Calculated properties

Within HSE06 on r²SCAN geometries, a Ga atom (bonded to 5 O; 2.41 Å from the defect) at interstitial H (charge +1; as a hydroxyl; nearest metals Ga at 2.4 Å, In at 2.5 Å, In at 2.7 Å, In at 2.9 Å and In at 3.0 Å) in InGaZnO4 in the amorphous phase (remark: such values missed their lab check; a learned potential made the glass) is found to have a ⁷¹Ga C_Q of 15.6 MHz. Within HSE06 on r²SCAN geometries, a Ga atom (bonded to 6 O; 3.99 Å from the defect) at an O vacancy (charge 0; the missing O was bonded to 3 Ga; nearest metals Ga at 1.2 Å, Ga at 1.9 Å, Ga at 2.5 Å, Ga at 3.3 Å and Ga at 3.4 Å) in Ga2O3 in the amorphous phase (remark: such values missed their lab check; a learned potential made the glass; includes a lasting rearrangement of the glass) is found to have a ⁷¹Ga C_Q of -19.1 MHz. Within LAK on r²SCAN geometries, a Ga atom (neighbours O at 1.79, 1.81, 1.87 and 2.11 Å; nearest metal Ga at 3.13 Å; 3.92 Å from the defect) at an O vacancy (charge +2; the missing O was bonded to 3 Ga; nearest metals Ga at 1.9 Å, Ga at 1.9 Å, Ga at 2.4 Å, Zn at 2.7 Å and Zn at 3.1 Å) in amorphous 1:3:2 indium-gallium-zinc oxide (remark: such values missed their lab check; a learned potential made the glass; the sign means little, as η is near 1) is found to have a ⁷¹Ga C_Q of 25.1 MHz and an EFG tensor asymmetry of 0.97. A Ga atom (bonded to 4 O; 3.03 Å from the defect) at interstitial H (charge -1; as H on metal; nearest metals Zn at 1.8 Å, In at 1.9 Å, Zn at 2.8 Å, Ga at 3.0 Å and Zn at 3.2 Å) in amorphous 1:2:1 indium-gallium-zinc oxide was studied in LAK on r²SCAN geometries (remark: such values missed their lab check; a learned potential made the glass; usually not the lowest form at this charge; includes a lasting rearrangement of the glass), where its ⁷¹Ga C_Q equals 38.0 MHz.